Computed values

When t-phase HfO₂ (space group P42/nmc) with 6.25 cation% Ti (clamped to the polar phase's (111) plane at +1% biaxial strain, in its own lowest orientation, one quasi-random Hf30Ti2O64 cell) is calculated with r2SCAN+rVV10 (remark: the tetragonal cell is distorted, and is tetragonal only on average), the ECN(Ti) is 4.9, the mean bond length around Ti is 1.926 angstrom, the ECN(Hf) is 6.4, the mean bond length around Hf is 2.121 angstrom, the ECN(O) is 3.2 and the mean bond length around O is 2.107 angstrom.